Simulation summary

Sc8C3NSe3 in R-3m, rhombohedral
functional: r²SCAN
magnetization M: 0.00 μB/atom

Y4Cu2S in C2/m, monoclinic
functional: r²SCAN
magnetization M: 0.00 μB/atom